Task: estimate the PBEsol+SOC result for GeHfSn2Si2N8 (space group Pm) (remark: doubtful: it includes the strain energy of another functional's geometry).
Answer: ΔE_mix vs. Pm GeSn3Si2N8 and Pm GeHf3Si2N8 -7.956 meV/atom